According to r2SCAN meta-GGA, MgPt₆In [P4/mmm, No. 123] has an electrons per atom (filled shells, Pt 5d) of 9.0, a band centre from the Fermi level (filled shells, Pt 5d) of -3.21 eV, an electrons per atom (filled shells, In 5s) of 1.2, a band centre from the Fermi level (filled shells, In 5s) of -6.23 eV, an electrons per atom (filled shells, In 5p) of 2.1 and a band centre from the Fermi level (filled shells, In 5p) of -4.73 eV. According to r2SCAN meta-GGA, Pd₅Bi₂Sb₂ [C2/m, No. 12] has an elastic constant (C44) of 24.2 GPa, an elastic constant (C55) of 20.0 GPa, an elastic constant (C66) of 21.5 GPa, an elastic constant (C15) of -1.2 GPa, an elastic constant (C25) of -9.8 GPa and an elastic constant (C35) of 3.9 GPa. According to r2SCAN shifted to the HSE06 gap, Li₂Cr₂TiS₆ [C2/m, No. 12] has a refractive index at long wavelengths of 2.96, an electronic permittivity of 8.75, a refractive index at 589 nm of 3.92, a birefringence at long wavelengths of 0.539, a birefringence at 589 nm of 1.660 and an onset of direct absorption at 1 per μm of 1.85 eV. At the r2SCAN meta-GGA level, YRuAsO [P4/nmm] shows an electrons per atom (filled shells, Y 4d) of 1.4, a band centre from the Fermi level (filled shells, Y 4d) of -4.63 eV, an electrons per atom (filled shells, Ru 4d) of 7.5, a band centre from the Fermi level (filled shells, Ru 4d) of -2.45 eV, an electrons per atom (filled shells, As 4s) of 1.6 and a band centre from the Fermi level (filled shells, As 4s) of -11.76 eV. At the r2SCAN+rVV10 level, CoV₂Te₆ [C2/m, No. 12] shows a states at Fermi level with spin-orbit coupling of 0.47 per eV per atom. According to r2SCAN + spin-orbit coupling, RbTl(SO₄)₂ [R32, No. 155] has a valence spin splitting of 19 meV and a conduction spin splitting of 0.00 meV. According to r2SCAN meta-GGA, Cr₂S₃ [P3̄, No. 147] has a nearest neighbours (Cr–S) of 2.37 Å. According to r2SCAN meta-GGA, LuZn₃As₃ [P6₃/mmc, No. 194] has an electron mass (in the ab plane) of 0.24 m_e and an electron mass (along c) of 27 m_e. At the r2SCAN+rVV10 level, Ba₂RhInN [P4/mmm, No. 123] shows a states at the Fermi level of 0.59 per eV per atom. At the HSE06 hybrid DFT level, CeCr₄Am₃O₁₂ [Pm, No. 6] shows a sizes of the largest moments within atomic spheres (Am) of 5.46 μB, a sizes of the largest moments within atomic spheres (Cr) of 2.41 μB and a sizes of the largest moments within atomic spheres (Ce) of 0.94 μB. At the r2SCAN+rVV10 level, AgVICl₆ [P1, No. 1] shows a nearest neighbours (V–Cl) of 2.12 Å, a nearest neighbours (I–Cl) of 2.49 Å and a nearest neighbours (Ag–Cl) of 2.58 Å. At the r2SCAN meta-GGA level, CsTlSc₂S₄ [P6̄m2, No. 187] shows an electron density of states mass of 2.4 m_e, an effective density of conduction states at 300 K of 9.6e+19 per cm³, a distance to the next conduction band of 0.12 eV, a hole mass of 0.78 m_e, a hole density of states mass of 1.1 m_e and an effective density of valence states at 300 K of 2.7e+19 per cm³. At the r2SCAN meta-GGA level, Pd₂Pt₃Sb₂ [C2/m, No. 12] shows a width of hyperbolic range of 0.00 eV and a mean interband ε2 from 800 to 2500 nm of 46. According to r2SCAN meta-GGA, YSnF₇ [P2₁, No. 4] has an energy above hull of 8 meV/atom, a cohesive energy of 5.01 eV/atom, a density of 4.21 g/cm³ and a formation energy with spin-orbit coupling of -3.507 eV/atom. According to r2SCAN meta-GGA, Ca₃Ce₂HfP₆ [C2/m, No. 12] has a mean Bader charge (Ca) of 1.45 e, a mean Bader charge (Ce) of 1.71 e, a mean Bader charge (Hf) of 1.98 e and a mean Bader charge (P) of -1.62 e. At the r2SCAN+U shifted to the HSE06 gap level, NaTiCl₂F₂ [C2/c, No. 15] shows a refractive index at 589 nm (at 12° from a) of 1.63, a refractive index at 589 nm (along b) of 1.68 and a refractive index at 589 nm (at 10° from c) of 1.70. According to r2SCAN meta-GGA, AgCoS₂ [R3̄m, No. 166] has an electrons per atom (filled shells, Ag 4d) of 9.8, a band centre from the valence band top (filled shells, Ag 4d) of -4.14 eV, an electrons per atom (filled shells, Co 3d) of 7.6, a band centre from the valence band top (filled shells, Co 3d) of -1.81 eV, an electrons per atom (filled shells, S 3p) of 4.6 and a band centre from the valence band top (filled shells, S 3p) of -3.83 eV. According to r2SCAN meta-GGA, CaCu₂Ga [P6₃/mmc, No. 194] has an interband ε2 (3 eV) of 4.2 and an interband ε2 (5 eV) of 5.9. According to r2SCAN meta-GGA, WRu₃ [P6̄m2, No. 187] has a states at the Fermi level of 0.98 per eV per atom. At the r2SCAN meta-GGA level, V₁₂CoAl₃ [Pmmm, No. 47] shows an energy of formation of -0.17 eV/atom. According to r2SCAN meta-GGA, Ir₃PdAl₄ [P4/mmm, No. 123] has a colour CIELAB (L*) of 72, a colour CIELAB (a*) of 3, a colour CIELAB (b*) of 8 and a colour CIELAB (C*) of 8. At the r2SCAN meta-GGA level, BaCu2Zn9 [I41/amd] shows an electrons per atom (filled shells, Ba 5p) of 6.0, a band centre from the Fermi level (filled shells, Ba 5p) of -13.20 eV, an electrons per atom (filled shells, Cu 3d) of 9.8, a band centre from the Fermi level (filled shells, Cu 3d) of -3.24 eV, an electrons per atom (filled shells, Zn 3d) of 10 and a band centre from the Fermi level (filled shells, Zn 3d) of -7.44 eV. At the r2SCAN meta-GGA level, Na₃Eu(CO₃)₃ [Ama2, No. 40] shows an electrons per atom (filled shells, Eu 5d) of 1.1, a band centre from the valence band top (filled shells, Eu 5d) of -4.13 eV, an electrons per atom (filled shells, Eu 4f) of 6.2, a band centre from the valence band top (filled shells, Eu 4f) of -0.96 eV, an electrons per atom (filled shells, C 2p) of 1.4 and a band centre from the valence band top (filled shells, C 2p) of -6.05 eV. According to r2SCAN+U, Li₂MnCl₆ [P2₁/c, No. 14] has a hole mass (along b) of 8.0 m_e, a hole mass (at 18° from the normal to the bc plane) of 14 m_e and a hole mass (at 18° from c) of 38 m_e. According to r2SCAN meta-GGA, Cu6Zn5Si [Cmmm] has a states at the Fermi level per eV per atom of its element (Cu 3d) of 0.055, a states at the Fermi level per eV per atom of its element (Zn 3d) of 0.005 and a states at the Fermi level per eV per atom of its element (Si 3p) of 0.24. According to r2SCAN+U, BaCu2V2O8 [I-42d] has an electrons per atom (filled shells, Ba 5p) of 5.9, a band centre from the valence band top (filled shells, Ba 5p) of -10.48 eV, an electrons per atom (filled shells, Cu 3d) of 9.1, a band centre from the valence band top (filled shells, Cu 3d) of -3.24 eV, an electrons per atom (filled shells, V 3d) of 2.9 and a band centre from the valence band top (filled shells, V 3d) of -3.26 eV. At the r2SCAN+U level, ZnNi₂O₄ [I4₁/amd, No. 141] shows a shear modulus of 69.3 GPa, a Young's modulus of 184 GPa, a Poisson ratio of 0.33, a density of 5.93 g/cm³, a hydrostatic bulk modulus of 182 GPa and a universal anisotropy index of 0.73. At the r2SCAN meta-GGA level, MnFePd₁₄ [P4/mmm, No. 123] shows a net moment of 0.78 μB/atom. According to r2SCAN meta-GGA, Li4PTe [P-1] has a distance to the next valence band of 0.08 eV. According to HSE06 hybrid DFT, Li₂CaMgCl₆ [R3, No. 146] has a calculated least direct gap of 7.08 eV and a calculated band gap with spin-orbit coupling of 7.05 eV. At the r2SCAN+rVV10 level, K₂U₂SnTe₆ [C2/m, No. 12] shows a sizes of spin moments (with spin-orbit coupling, U) of 2.10 μB. At the r2SCAN meta-GGA level, V₆CrAl [Pm3̄, No. 200] shows a volume of 13.3 Å³/atom.